{"formula": "low-density amorphous InGaZnO4 (5.53 g/cm³)", "case": "H atom (neighbours Ga at 1.65 Å (which has 3 O), Zn at 1.75 Å (3 O); nearest O at 2.69 and 2.75 Å; H at 2.27 Å) at an O vacancy holding two H (charge +1; as two H on metals; the missing O was bonded to 2 In, 1 Ga and 1 Zn; nearest metals Ga at 1.7 Å, Zn at 2.0 Å, In at 2.6 Å, In at 2.9 Å and Ga at 3.1 Å)", "xc": "HSE06 on r2SCAN geometries", "remark": "a learned potential made the glass; the structure isn't a minimum in HSE06; this form is never the stable one in HSE06", "s-orbital spin population in the atom's PAW sphere [electrons]": 0.009}
{"formula": "a-In–Ga–Zn–O with cation ratio In:Ga:Zn = 2:1:2", "case": "Zn atom (neighbours O at 1.90, 1.97 and 2.02 Å; nearest metal Zn at 2.73 Å; 1.57 Å from the defect) with the most spin in its sphere at an O vacancy (charge +1; the missing O was bonded to 1 In and 3 Zn; nearest metals Zn at 1.6 Å, Zn at 1.9 Å, In at 2.5 Å, Zn at 3.2 Å and Zn at 3.5 Å)", "xc": "LAK on r2SCAN geometries", "remark": "a learned potential made the glass; this form is never the stable one in HSE06", "s-orbital spin population in the atom's PAW sphere [electrons]": 0.074, "p-electron spin moment of the atom within its PAW sphere [electrons]": 0.071, "d-projected spin population within the atomic PAW sphere [electrons]": -0.005}
{"formula": "amorphous In-Ga-Zn oxide (In:Ga:Zn = 2:1:1)", "case": "In atom (neighbours O at 2.13, 2.14, 2.15, 2.18, 2.25 and 2.33 Å; nearest metal In at 3.22 Å; 5.32 Å from the defect) at an O vacancy (charge +1; the missing O was bonded to 1 Ga and 2 Zn; nearest metals Ga at 1.8 Å, Zn at 2.0 Å, Zn at 2.8 Å, Zn at 3.0 Å and Zn at 3.3 Å)", "xc": "LAK on r2SCAN geometries", "remark": "a learned potential made the glass; this form is never the stable one in HSE06", "s-orbital spin population in the atom's PAW sphere [electrons]": 0.003, "p-electron spin moment of the atom within its PAW sphere [electrons]": 0.003, "d-projected spin population within the atomic PAW sphere [electrons]": 0.002}
{"formula": "amorphous Ga2O3 (a-Ga2O3)", "case": "O atom (neighbours Ga at 1.83 Å (which has 4 O), Ga at 1.92 Å (3 O), Ga at 2.04 Å (5 O), Ga at 2.29 Å (6 O); 2.67 Å from the defect) at an O vacancy (charge +1; the missing O was bonded to 3 Ga; nearest metals Ga at 1.9 Å, Ga at 2.4 Å, Ga at 3.0 Å, Ga at 3.2 Å and Ga at 3.7 Å)", "xc": "HSE06 on r2SCAN geometries", "remark": "a learned potential made the glass; this form is never the stable one in HSE06", "s-orbital spin population in the atom's PAW sphere [electrons]": 0.008, "p-electron spin moment of the atom within its PAW sphere [electrons]": 0.063}
{"formula": "a-In–Ga–Zn–O with cation ratio In:Ga:Zn = 1:1:2", "case": "In atom (neighbours O at 2.07, 2.08, 2.11 and 2.12 Å; nearest metal Zn at 2.91 Å; 4.34 Å from the defect) at an O vacancy holding one H (charge 0; as H on metal; the missing O was bonded to 1 In, 1 Ga and 2 Zn; nearest metals In at 2.0 Å, In at 2.0 Å, Zn at 2.1 Å, Ga at 2.6 Å and Zn at 3.3 Å)", "xc": "HSE06 on r2SCAN geometries", "remark": "a learned potential made the glass; it may ionize in a larger cell; this form is never the stable one in HSE06", "s-orbital spin population in the atom's PAW sphere [electrons]": 0.005, "p-electron spin moment of the atom within its PAW sphere [electrons]": 0.001, "d-projected spin population within the atomic PAW sphere [electrons]": 0.000}
{"formula": "amorphous In-Ga oxide (In:Ga = 3:1)", "case": "In atom (neighbours O at 2.07, 2.13, 2.15, 2.21, 2.27 and 2.43 Å; nearest metal Ga at 2.94 Å; 4.46 Å from the defect) at an O vacancy holding one H (charge 0; as H on metal; the missing O was bonded to 2 In and 1 Ga; nearest metals In at 2.0 Å, In at 2.1 Å, In at 3.4 Å, In at 3.5 Å and In at 3.7 Å)", "xc": "r²SCAN", "remark": "a learned potential made the glass; this form is never the stable one in HSE06", "s-orbital spin population in the atom's PAW sphere [electrons]": 0.001, "p-electron spin moment of the atom within its PAW sphere [electrons]": 0.000, "d-projected spin population within the atomic PAW sphere [electrons]": 0.001}
{"formula": "amorphous In-Ga-Zn oxide (In:Ga:Zn = 1:3:6)", "case": "O atom (neighbours Ga at 1.85 Å (which has 4 O), Zn at 1.89 Å (3 O), Zn at 1.99 Å (4 O); 3.27 Å from the defect) at an O vacancy (charge +1; the missing O was bonded to 4 Zn; nearest metals Zn at 1.9 Å, Zn at 2.0 Å, Zn at 2.8 Å, Zn at 2.9 Å and Zn at 3.2 Å)", "xc": "HSE06 on r2SCAN geometries", "remark": "a learned potential made the glass; this form is never the stable one in HSE06", "s-orbital spin population in the atom's PAW sphere [electrons]": 0.004, "p-electron spin moment of the atom within its PAW sphere [electrons]": 0.028}
{"formula": "a-In–Ga–Zn–O with cation ratio In:Ga:Zn = 3:1:1", "case": "In atom (neighbours O at 2.06, 2.08, 2.16, 2.18 and 2.25 Å; nearest metal In at 3.09 Å; 2.36 Å from the defect) at an O vacancy (charge +1; the missing O was bonded to 2 In, 1 Ga and 1 Zn; nearest metals Ga at 1.9 Å, In at 2.4 Å, In at 2.5 Å, Zn at 2.5 Å and In at 3.6 Å)", "xc": "HSE06 on r2SCAN geometries", "remark": "a learned potential made the glass; it may ionize in a larger cell; this form is never the stable one in HSE06", "s-orbital spin population in the atom's PAW sphere [electrons]": 0.012, "p-electron spin moment of the atom within its PAW sphere [electrons]": 0.007, "d-projected spin population within the atomic PAW sphere [electrons]": 0.004}